Computed values

formula & space group & method & mean bond length at the Sn site for 2-fold coordination [Å] & mean bond length at the Pb site for 2-fold coordination [Å] \\
\hline
Sn3PbSi4C5Ge3 & Pm, No. 6 & r2SCAN & 2.192 & 2.371 \\
SnPbSi4C3Ge3 & Cm, No. 8 & PBEsol & 2.433 & 2.256 \\